Calculated properties

With r²SCAN+U, we obtain for Na3Fe2PdO6 in C2/m a density ρ of 4.87 g/cm³ and an energy relative to competing phases of 36 meV atom⁻¹. Calculations on monoclinic Cr2EuO4 in P21/m with r²SCAN+U yield a density ρ of 6.12 g/cm³ and an energy relative to competing phases of 7 meV atom⁻¹. With r²SCAN+rVV10, we obtain for NaInSe2 in R-3m a density ρ of 5.20 g/cm³ and a cohesive energy of 3.30 eV/atom. Calculations on monoclinic AgOCN in P21/m with optB86b-vdW yield a density ρ of 4.15 g/cm³ and an energy relative to competing phases of 265 meV atom⁻¹. As measured, it has a density of 4 g/cm³ (cyanate). With r²SCAN+U, we obtain for tetragonal Ga2Mn5O8 in I-4 a density ρ of 4.50 g/cm³. With r²SCAN+rVV10, we obtain for rhombohedral CdBiTlTe3 in R3m a density ρ of 7.17 g/cm³, an energy relative to competing phases of 29 meV atom⁻¹ and a cohesive energy of 2.66 eV/atom. With r²SCAN+rVV10, we obtain for triclinic Ti3Li3Cl14 in P1 a density ρ of 2.31 g/cm³, an energy relative to competing phases of 29 meV atom⁻¹ and a cohesive energy of 3.85 eV/atom. With DFT (r2SCAN), we obtain for hexagonal Re3VTa2 in P63/mmc a density ρ of 16.89 g/cm³, an energy relative to competing phases of 247 meV atom⁻¹, a cohesive energy of 7.44 eV/atom and a density of states at the Fermi level of 0.91 per eV per atom. With r²SCAN+rVV10, we obtain for rhombohedral BiCmBr6 in R3 a density ρ of 5.47 g/cm³, an energy relative to competing phases of 25 meV atom⁻¹ and a cohesive energy of 3.36 eV/atom. Calculations on triclinic Pt3Y2Si in P-1 (spin-paired calculation) with DFT (r2SCAN) yield a density ρ of 11.37 g/cm³, a cohesive energy of 6.25 eV/atom and a density of states at the Fermi level of 0.417 per eV per atom. With r²SCAN+U, we obtain for monoclinic FeMnF6 in C2/m a density ρ of 2.68 g/cm³. Calculations on HfPdSb in F-43m with DFT (PBE) yield a density ρ of 10.32 g/cm³, a cohesive energy of 4.79 eV/atom and a density of states at the Fermi level of 0.59 per eV per atom. Calculations on trigonal VTi2H7 in P-3m1 with DFT (PBEsol) yield a density ρ of 4.20 g/cm³ and a density of states at the Fermi level of 0.33 per eV per atom. With DFT (PBE), we obtain for tetragonal Ru2SmGe2 in I4/mmm a density ρ of 9.03 g/cm³, an energy relative to competing phases of -85 meV atom⁻¹ and a density of states at the Fermi level of 0.52 per eV per atom. Calculations on orthorhombic InBiO3 in Pna21 with DFT (r2SCAN) yield a density ρ of 8.73 g/cm³, an energy relative to competing phases of 29 meV atom⁻¹ and a cohesive energy of 4.18 eV/atom. With DFT (r2SCAN), we obtain for hexagonal GaAuMg in P-62m a density ρ of 9.11 g/cm³, an energy relative to competing phases of -34 meV atom⁻¹, a cohesive energy of 3.10 eV/atom and a density of states at the Fermi level of 0.27 per eV per atom. With DFT (r2SCAN), we obtain for LiFeAs in Pnma a density ρ of 5.03 g/cm³, an energy relative to competing phases of 58 meV atom⁻¹, a cohesive energy of 3.47 eV/atom and a density of states at the Fermi level of 0.33 per eV per atom. With DFT (PBE), we obtain for rhombohedral CoLi3H6 in R-3 a density ρ of 1.86 g/cm³, an energy relative to competing phases of -72 meV atom⁻¹ and a cohesive energy of 2.67 eV/atom. With DFT (r2SCAN), we obtain for orthorhombic HfLu2O4S in Amm2 a density ρ of 9.42 g/cm³ and a cohesive energy of 7.22 eV/atom. Calculations on cubic NiLiNa2H6 in Fm-3m with DFT (r2SCAN) yield a density ρ of 2.23 g/cm³, an energy relative to competing phases of 41 meV atom⁻¹, a cohesive energy of 2.49 eV/atom and a density of states at the Fermi level of 0.11 per eV per atom. Calculations on monoclinic CoSbAs in Cc with DFT (r2SCAN) yield a density ρ of 8.00 g/cm³, an energy relative to competing phases of 56 meV atom⁻¹, a cohesive energy of 3.54 eV/atom and a density of states at the Fermi level of 0.07 per eV per atom. With DFT (r2SCAN), we obtain for cubic ReNiBa2O6 in Fm-3m a density ρ of 7.85 g/cm³, an energy relative to competing phases of 31 meV atom⁻¹, a cohesive energy of 5.64 eV/atom and a density of states at the Fermi level of 0.50 per eV per atom. Calculations on triclinic CoBiSr2O6 in P-1 with DFT (r2SCAN) yield a density ρ of 6.81 g/cm³, an energy relative to competing phases of 77 meV atom⁻¹ and a cohesive energy of 4.70 eV/atom. Calculations on HgSnF7 in P1 with optB86b-vdW yield a density ρ of 5.50 g/cm³. Calculations on TiNbSi in P-62m with DFT (r2SCAN) yield a density ρ of 5.90 g/cm³, an energy relative to competing phases of -8 meV atom⁻¹, a cohesive energy of 5.98 eV/atom and a density of states at the Fermi level of 0.59 per eV per atom. With r²SCAN+rVV10, we obtain for Rb2AuInI6 in Cm a density ρ of 4.91 g/cm³, an energy relative to competing phases of 53 meV atom⁻¹ and a cohesive energy of 2.58 eV/atom. With DFT (r2SCAN), we obtain for calcite-type CrBO3 a density ρ of 4.25 g/cm³, an energy relative to competing phases of -35 meV atom⁻¹ and a cohesive energy of 6.16 eV/atom. Calculations on tetragonal GdEuN2 in P4/nmm with DFT (r2SCAN) yield a density ρ of 8.93 g/cm³, an energy relative to competing phases of 8 meV atom⁻¹, a cohesive energy of 5.37 eV/atom and a density of states at the Fermi level of 0.89 per eV per atom. Calculations on tetragonal IrCoFe2 in P4/mmm with r²SCAN+rVV10 yield a density ρ of 12.18 g/cm³, an energy relative to competing phases of 25 meV atom⁻¹, a cohesive energy of 5.79 eV/atom and a density of states at the Fermi level of 0.36 per eV per atom. With r²SCAN+U, we obtain for CaMn2F6 in P-3m1 a density ρ of 4.01 g/cm³ and an energy relative to competing phases of 27 meV atom⁻¹. Calculations on triclinic LiNa2BO3 in P-1 with DFT (r2SCAN) yield a density ρ of 2.52 g/cm³ and a cohesive energy of 4.87 eV/atom. Calculations on tetragonal TaNaO3 in P4/mbm with DFT (r2SCAN) yield a density ρ of 7.05 g/cm³, an energy relative to competing phases of 8 meV atom⁻¹ and a cohesive energy of 6.40 eV/atom. As measured, TaNaO3 (perovskite type, Pnma) has a density of 7.119 g/cm³ (X-ray cell volume).